ScSeCl in Pmmn
functional: PET-OMAD-S+D3(BJ) (machine-learned potential)
volume: 22.8 Å^3/atom

BeSe<sub>2</sub> in Pnnm, no. 58, pressurized to 6 GPa
functional: r2SCAN meta-GGA
volume: 16.6 Å^3/atom

VPt<sub>2</sub>S<sub>6</sub> in P-3m1, no. 164
functional: r2SCAN+D3(BJ)
volume: 18.3 Å^3/atom

AgAlZrTe<sub>4</sub> in I-4, no. 82
functional: MACE-MPA-0 (machine-learned potential)
volume: 37.3 Å^3/atom

SnF<sub>2</sub>O<sub>3</sub>S<sub>2</sub> in P3<sub>1</sub>21, no. 152
functional: DFT-LDA
volume: 13.9 Å^3/atom

In<sub>5</sub>GaNAs<sub>5</sub> in Cm, no. 8, pressurized to 4 GPa
functional: DFT-LDA
volume: 23.2 Å^3/atom

PdCu<sub>2</sub>Si in I-4m2, no. 119
functional: r2SCAN meta-GGA
volume: 12.5 Å^3/atom

RbAg<sub>2</sub>AuS<sub>2</sub> in C2/m, no. 12, C2/m configuration, 67% heteroatomic pairs
functional: MACE-MPA-0 (machine-learned potential)
volume: 31.0 Å^3/atom

Co<sub>3</sub>Ag<sub>4</sub>Cu in P2/m, no. 10
functional: EAM (force field)
volume: 14.4 Å^3/atom

KFe<sub>2</sub>S<sub>2</sub> in I4/mmm, no. 139
functional: r2SCAN meta-GGA
volume: 16.9 Å^3/atom

VFe<sub>4</sub>AlSi<sub>2</sub> in R-3m, no. 166, R-3m configuration, 100% heteroatomic pairs
functional: r2SCAN meta-GGA
volume: 10.7 Å^3/atom

NiPtAl<sub>2</sub> in P4/mmm, no. 123
functional: rSCAN
volume: 13.2 Å^3/atom

In<sub>3</sub>Al<sub>4</sub>As<sub>4</sub>Sb<sub>3</sub> in R3m, no. 160
functional: DFT (PBEsol)
volume: 27.8 Å^3/atom

Ta<sub>3</sub>NbFe<sub>4</sub>Co<sub>4</sub>Ga<sub>4</sub> in P-43m, no. 215, under biaxial strain of -1.5% in the (111) plane
functional: PET-OMat-S (machine-learned potential)
volume: 12.8 Å^3/atom

Ni<sub>3</sub>AgIn<sub>4</sub> in Im-3m, no. 229
functional: WC
volume: 16.0 Å^3/atom

Nb<sub>3</sub>Se in Pm-3n, no. 223
functional: r2SCAN meta-GGA
volume: 17.0 Å^3/atom

Ta<sub>3</sub>Co<sub>5</sub> in Cmmm, no. 65, -3.6% [010] uniaxial strain
functional: r2SCAN meta-GGA
volume: 12.8 Å^3/atom

Ni<sub>5</sub>CdAs in P4/mmm, no. 123
functional: r2SCAN meta-GGA
volume: 12.8 Å^3/atom

Li<sub>14</sub>Mn<sub>2</sub>O<sub>9</sub> in P-3, no. 147
functional: r2SCAN meta-GGA
volume: 9.3 Å^3/atom

MgCuZn2O4 in I-42m, at 6 GPa
functional: r2SCAN meta-GGA
volume: 11.3 Å^3/atom

CdHg3MgSe5 in C222
functional: DFT (PBEsol)
volume: 28.3 Å^3/atom

Ag<sub>2</sub>ClI in P3m1, no. 156, +1% [11-20] uniaxial strain
functional: GFN1-xTB (tight binding)
volume: 32.0 Å^3/atom

Nb<sub>3</sub>Sb<sub>2</sub> in R-3m, no. 166, pressurized to 2 GPa
functional: r2SCAN meta-GGA
volume: 21.1 Å^3/atom

Pb<sub>5</sub>CdSeTe<sub>5</sub> in P3m1, no. 156
functional: r2SCAN meta-GGA
volume: 32.7 Å^3/atom

Hg<sub>3</sub>Zn<sub>2</sub>S<sub>5</sub> in R3m, no. 160
functional: r2SCAN meta-GGA
volume: 23.4 Å^3/atom

Y₄SnSbS₂ in P2/m
functional: HSE03
volume: 25.4 Å^3/atom

Mn<sub>3</sub>Pt<sub>2</sub>Fe<sub>3</sub> in R-3m, no. 166
functional: r2SCAN meta-GGA
remark: not the ground state
volume: 13.9 Å^3/atom

Rb<sub>4</sub>CdCo<sub>3</sub>F<sub>12</sub> in P1, no. 1
functional: PBE+U
volume: 16.7 Å^3/atom

La<sub>2</sub>S<sub>2</sub>HF in Pmma, no. 51
functional: r2SCAN meta-GGA
volume: 19.0 Å^3/atom

PbP in P-3m1, no. 164
functional: PBEsol+D3(BJ)
volume: 22.2 Å^3/atom

CaLi<sub>4</sub>Sb<sub>2</sub> in R-3m, no. 166
functional: HSE06 hybrid DFT
volume: 21.7 Å^3/atom

AgCdSeF in P4/nmm, no. 129
functional: r2SCAN meta-GGA
volume: 17.7 Å^3/atom